DFT results

According to r2SCAN+rVV10, an isolated Rh adatom on Cu(110) (remark: this method missed its lab check on metal adatoms) has an adsorption energy from the free atom (negative if bound) of -4.606 eV.
According to r2SCAN+rVV10, a single Mo adatom on the Ru_0.75Pb_0.25 top layer of Ru(0001) (remark: this method missed its lab check on metal adatoms; the adatom is metastable, as it's lower once it enters or rearranges the surface; the program warned about an electronic state; the slab's magnetism may be an artefact; the added element's arrangement is assumed) has an adsorption energy from the free atom (negative if bound) of -4.411 eV.
At the DFT (PBEsol) level, a single Mo adatom on the W_0.75Sn_0.25 top layer of W(110) (remark: the same calculation in r2SCAN+rVV10 missed its lab check on metal adatoms; the added element's arrangement is assumed) shows an adsorption energy from the free atom (negative if bound) of -5.379 eV.